Computed values

| Crystal | Space group | Case | Method | Calculated electronic band gap [eV] |
|---|---|---|---|---|
| Zr5Cu2Al | I4/mmm | (100) surface, 4.3 Å film | HSEsol | 0.00 |